Computed values

Task: estimate the r²SCAN result for Ca7B2 (Fmm2, no. 42) (remark: the magnetic order is undecided).
Answer: highest magnetic moment on any atom 0.07 Bohr magnetons, μ_0M_s 0.01 T and magnitude of the spin polarisation of the Fermi-level density of states 4 %

Task: estimate the r²SCAN result for TiRu2 (P21/m).
Answer: density 9.77 g/cm³, ΔE vs. competing phases 48 meV/atom, atomization energy per atom 6.27 eV atom⁻¹ and N(EF) 0.48 per eV per atom

Task: estimate the r²SCAN+rVV10 result for WVN3 (R-3, no. 148).
Answer: mean atomic volume 10.1 Å³ per atom

Q: What does r²SCAN+U give for Ga3MoO6 (Cm)?
A: The magnetic moment per atom is 0.00 Bohr magnetons per atom.

Q: What does GGA-PBEsol give for HfMoMn4 (F-43m)?
A: The heat of formation is -0.10 eV atom⁻¹.

Q: What does r²SCAN+rVV10 give for CaBiO5P (P2_1/c, no. 14)?
A: The density is 5.14 g/cm³, the ΔE vs. competing phases is 31 meV/atom and the atomization energy per atom is 5.36 eV atom⁻¹.

Task: estimate the HSE result for HgCsSI (P2_1/m, no. 11).
Answer: computed min. direct gap 1.99 eV and computed band gap including spin-orbit coupling 1.92 eV

Task: estimate the r²SCAN+DMFT at 600 K with a fixed double counting result for AgPd4Mn (P4/mmm, no. 123) (double counting: fixed, bands: r2scan, kelvin: 600).
Answer: magnetic-ion PDOS normalized to the total DOS at the poorer DMFT gap edge (0 when the gap is absent or determined by a wide band) 0.00 % and DMFT average long-lived local moment per Mn atom 4.15 Bohr magnetons

Task: estimate the r²SCAN+rVV10 result for WCuF8 (P2_1, no. 4).
Answer: heat of formation -2.55 eV atom⁻¹

Task: estimate the r²SCAN result for Cu5LaSi (P3, no. 143).
Answer: magnetic moment per atom 0.00 Bohr magnetons per atom

Task: estimate the r²SCAN+U result for alpha-nickel molybdate (C2/m, no. 12).
Answer: mean atomic volume 12.3 Å³ per atom

Q: What does r²SCAN give for CuMoO3 (C2/c)?
A: The heat of formation is -1.59 eV atom⁻¹.